Calculated properties

According to r2SCAN+rVV10 with HSE06 band edges, a Sr self-interstitial in SrCuSb (P6_3/mmc, no. 194) (optimal growth conditions for forming the defect) (remark: further charges may be stable) has a formation energy with Fermi level in mid gap of 5.06 eV.

At the r2SCAN+rVV10 level, the dilute limit of S doping in La3TiBi5 (P6_3/mcm, no. 193) (remark: it replaces Bi; with a chemical potential of -0.22 eV for the replaced atom) shows a heat of solution from its element of -1.89 eV.

At the hybrid DFT (HSE06) level, Sb4O5F2 (P2_1/c, no. 14) shows a computed layer band gap of 4.55 eV.

According to r2SCAN+U, a randomly substituted solid solution of Mg1.75Ni0.25GeO4 (Fd-3m, no. 227) has a volume of 10 Å³/atom.

According to hybrid DFT (HSE06), a Ba atom occupying a Rb lattice site in Rb2Pd3Se4 (Fddd, no. 70) (remark: further charges may be stable) has a transition level above valence band (+1/0) of 1.52 eV and a transition level below conduction band (+1/0) of 0.11 eV.

According to DFT (r2SCAN), the Ca2TiO4 (111) surface (Fddd, no. 70) (top layer Ca, then O) has a tensile surface stress averaged over directions of 0.1 N/m.

According to DFT (r2SCAN), the CoPd2Te2 (010) surface (Ibam, no. 72) (top layer Te, then Pd) has an outer atoms move out from slab middle (Te) of 0.11 Å.

At the DFT (r2SCAN) level, the ordered Na0.5Li1.5Ge (001) surface (Pnma, no. 62) (top layer Li, then Li) shows a work function of 2.9 eV.

According to DFT (r2SCAN), the BaPtAs2 (001) surface (Cmcm, no. 63) (top layer BaPtAs2, then BaPtAs2) has a work function of 3.4 eV.

According to DFT (r2SCAN), a randomly substituted solid solution of Cu0.733Ag1.267ZnSnS4 (I-42m, no. 121) has a mean nearest neighbour distances (Ag–S) of 2.52 Å and a mean nearest neighbour distances (Cu–S) of 2.31 Å.

At the hybrid DFT (HSE06) level, a Cr atom occupying a Zn lattice site in monoclinic zinc tungsten oxide shows a transition level above valence band (+3/+2) of 0.28 eV, a transition level below conduction band (+3/+2) of 4.11 eV, a transition level above valence band (+2/+1) of 0.75 eV, a transition level below conduction band (+2/+1) of 3.64 eV, a transition level above valence band (+1/0) of 3.82 eV and a transition level below conduction band (+1/0) of 0.56 eV.

At the RPA+ on r2SCAN's orbitals level, Mo migration by the interstitial mechanism in SrTiO3 (tetragonal, charge +6) (remark: In r2SCAN a form with the displaced host atom further from the guest, or the host further rearranged, lies up to 0.1 eV below the lowest compact form; this method missed its lab check) shows a migration barrier (in all three dimensions) of 3.21 eV.

According to DFT (r2SCAN), a small hole polaron in RbNdMo2O8 (Pbcn, no. 60) has a trapping energy of 0.89 eV, a level above valence band of 2.34 eV and a distortion energy of 1.45 eV.

At the r2SCAN+U level, the Zn2Mo3O8 (10-10) surface (P6_3mc, no. 186) (top layer half a plane of O, then O) shows a filled surface states above valence top of 1.36 eV, an empty surface states below conduction bottom of 0.49 eV and a tensile surface stress averaged over directions of 0.8 N/m.

At the CCSD(T) embedded in RPA+ level, interstitial vanadium diffusion in zinc blende boron monoarsenide (+1 charge state, unpaired electrons: 2) (remark: The program warned of embedding_open_shell_cut; this method missed its lab check) shows a migration barrier (in all three dimensions) of 2.64 eV.

At the DD-RSH-CAM level, a Ni atom occupying a Li lattice site in lithium orthoantimonate (Li3SbO4) (P2/c, no. 13) (2e Wyckoff site, (x, y, z) = (0, 0.65, 0.25)) shows a transition level above valence band (+2/+1) of 0.94 eV and a transition level below conduction band (+2/+1) of 6.12 eV.